The band of the Hf-O stretch of O bonded to Hf and Y (one mode per cell) at the reacting site after the step Y-O-H* + HfCl4 → Y-O-HfCl3* + HCl (earlier: YCp3 binds at O-H and loses Cp as CpH, then H2O replaces the grafted group's Cp with OH, releasing CpH (twice)) on α-cristobalite SiO2(101) with 4.9 single silanols per nm² (1.6 nm² cell) was studied in GGA-PBEsol (remark: not checked against measurements; another conformer than in r2SCAN+rVV10; one OH had gained or lost an atom beforehand, which the equation doesn't show; the product may have lower forms), where its out-of-plane IR intensity per cell equals 71 km/mol.